Computed values

With DFT-r2SCAN, we obtain for the (012) surface plane of orthorhombic Zn5Al7 (No. 25) a surface energy of 0.91 J/m².

With DFT-r2SCAN, we obtain for the (11-20) surface of FeCo6 (R-3) a surface energy of 2.67 J/m².

With DFT-r2SCAN, we obtain for the (312) surface plane of cubic WSi (No. 198) a surface energy of 2.60 J/m².

Calculations on the (100) surface plane of orthorhombic Y2Ni5Cu5 (No. 47) (treated as non-magnetic) with RPBE yield a surface energy of 1.45 J/m².

With r2SCAN+rVV10, we obtain for the (001) surface plane of monoclinic Rb2KGdI6 (No. 5) (remark: perhaps lowered by a distortion) a surface energy of 0.22 J/m².

Calculations on the (0001) surface plane of rhombohedral Ag6TcF12 (No. 148) with DFT-r2SCAN yield a surface energy of 0.21 J/m².

With DFT-r2SCAN, we obtain for the (101) surface plane of orthorhombic CoTh3Te2 (No. 63) a surface energy of 0.84 J/m².

With DFT-r2SCAN, we obtain for the (01-11) surface of Hf2NbMn8Al (P3m1) a surface energy of 2.21 J/m².